Computed values

HCO adsorbed on Rh(111) precovered with 1.3 (Cp) per nm², 1.57 nm² cell
functional: r2SCAN+rVV10//rev-vdW-DF2
remark: the same calculation in rev-vdW-DF2 missed its lab check on clean surfaces; the slab's lower magnetic state isn't used
formation energy E_f with respect to gaseous CH₄, H₂O and H₂: 1.20 eV

CH₂CH₂I on the Ru(0001) surface at a trimethylenemethane precoverage of 2.9 nm⁻², 1.02 nm² cell, tmm: trimethylenemethane
functional: rev-vdW-DF2
remark: this method missed its lab check on clean surfaces; an adsorbed state may be short-lived
formation energy E_f with respect to gaseous CH₄, HI and H₂: 1.88 eV